Calculations on the technetium interstitial (Tc(i)) in diamond cubic elemental silicon [Fd-3m] (charge -1, spin 1, about Td symmetry, nucleus: Si with 4 Si at 2.35 to 2.36 Å, 8.17 Å from the atom with the most spin, mean of 12 alike) with HSE06 hybrid DFT (remark: sensitive to the k-mesh; the isotropic part lacks core polarization) yield an A_iso(²⁹Si) of -2.44 MHz and a ²⁹Si anisotropic hyperfine parameter b (with A∥ = a + 2b) of -0.20 MHz. With HSE06 hybrid DFT, we obtain for arsenic substituting for nitrogen (AsN) in beta-trisilicon tetranitride (charge -1, spin 1/2, on the N site with 3 Si at a mean 1.74 Å, about C1 symmetry, nucleus: Si with 4 N at 1.73 to 1.76 Å, 3.17 Å from the atom with the most spin) (remark: this charge is never the stable one; the isotropic part lacks core polarization) an A_iso(²⁹Si) of -81.8 MHz and a ²⁹Si anisotropic hyperfine parameter b (with A∥ = a + 2b) of -3.65 MHz. With r2SCAN on HSE06 geometries, we obtain for boron substituting for silicon adjacent to arsenic substituting for silicon (BSi–AsSi) in alpha-quartz silicon(IV) oxide [P3221] (charge +1, spin 1/2, about C1 symmetry, nucleus: Si with 4 O at 1.59 to 1.70 Å, 1.7 Å from the atom with the most spin) (remark: HSE06, which gave the structure, may spread the hole too far; the isotropic part lacks core polarization) an A_iso(²⁹Si) of 20.2 MHz and a ²⁹Si anisotropic hyperfine parameter b (with A∥ = a + 2b) of -0.47 MHz. With r2SCAN on HSE06 geometries, we obtain for B on Si's site in HfSiO4 [I41/amd] (charge +1, spin 1, about C2v symmetry, nucleus: Si with 4 O at 1.62 to 1.63 Å, 3.53 Å from the atom with the most spin, mean of 2 alike) (remark: a lower, rearranged state exists; the isotropic part lacks core polarization) an A_iso(²⁹Si) of 0.95 MHz and a ²⁹Si anisotropic hyperfine parameter b (with A∥ = a + 2b) of -0.24 MHz.